GdCBr in C2/m
functional: r²SCAN+rVV10
elastic tensor component C46: -4.4 GPa

PtAu3In2 in C2/m
functional: r2SCAN
electron occupation of the 5d subshell per platinum atom: 9.1
centroid of the occupied Pt 5d PDOS (E_F = 0): -3.29 eV
electron occupation of the 5d subshell per gold atom: 9.7
centroid of the occupied Au 5d PDOS (E_F = 0): -4.49 eV
electron occupation of the 5s subshell per indium atom: 1.2
centroid of the occupied In 5s PDOS (E_F = 0): -5.90 eV